At the SevenNet-l3i5 (machine-learned potential) level, CuLiCl₂ [P4/mmm] (remark: without LO-TO splitting) shows a highest Γ-point phonon frequency of 236 cm-1.
According to r2SCAN, ZrHfSr₂O₆ [Pmm2] (at 12 GPa) (remark: doubtful) has an atomic volume of 13 A^3/atom.